[DFT-HSE06] cubic Ni4HfMg (F-43m, cubic): D(E) averaged from about 0.2 eV below to about 0.2 eV above EF = 0.415 states/eV per atom
[r2SCAN-L] monoclinic AlIn4N3Sb2 (Cm, monoclinic): D(E) averaged from about 0.2 eV below to about 0.2 eV above EF = 0.146 states/eV per atom